{"formula": "intact Si–O bond close to the interface of SiO2 on Si0.5Ge0.5(001) strained to the Si lattice", "case": "0.6 Å into the Si0.5Ge0.5 from interface 1, total charge 0, reaction: Si-O + NH3 → Si-NH2 + H-O", "xc": "RPBE", "remark": "one path at one site in one model; the bonds that change differ from those named; not checked against measurements", "energy change of the reaction (products minus reactants) [eV]": 1.51}